Within r²SCAN+rVV10, polar o-phase (Pca21) Hf0.5Zr0.5O2(001) with RuAl(110) top and bottom contacts shorted together (6 cation planes thick, ordered alloy, CsCl-type RuAl strained to fit the film, abrupt single-domain model, polarization counted from cubic fluorite, at the interface that the polarization points toward) (remark: not checked against measurements; the film reconstructed here) is found to have a distance from the film's outermost cations to the electrode's first plane of 2.42 Å, a buckling of the electrode's first plane of 0.53 Å, a Bader charge of the nearer half of the electrode of 0.57 e/nm², a mean Bader charge of the film's outermost O of -1.37 e and a greatest height of the film's O beyond its outermost cations of 0.91 Å. a (001)-oriented SrMoO3/P4mm-KNbO3/SrMoO3 heterostructure with SrO-terminated electrodes under short-circuit boundary conditions (17 cation planes thick, ending in NbO2, cubic perovskite SrMoO3 strained to fit the film, abrupt single-domain model, at the interface that the polarization points away from) was studied in r²SCAN+rVV10 (remark: not checked against measurements), where its distance from the film's outermost cations to the electrode's first plane equals 2.06 Å, its buckling of the electrode's first plane equals 0.03 Å, its Bader charge of the nearer half of the electrode equals 1.29 e/nm², its mean Bader charge of the film's outermost O equals -1.30 e and its greatest height of the film's O beyond its outermost cations equals 0.20 Å.